PBEsol+DMFT run on tetragonal ordered Ti0.5Zr0.5SnBi (space group P4mm, #99) finished: calculated E_gap = 0.00 eV
hybrid DFT (HSE06) run on trigonal barium disilicide (space group P-3m1, #164) finished: mean density of states in a window of roughly ±0.2 eV centred on EF = 0.202 states/eV per atom, mean carrier speed at the Fermi energy = 6.208 10⁵ m/s
SevenNet-l3i5 (machine-learned potential) run on NiCu (space group I41/amd) finished: V/N = 11.1 Å³/atom
PET-OMAD-S (machine-learned potential) run on hexagonal intermetallic TaAl (space group P63/mmc, #194) finished: bulk modulus = 157 GPa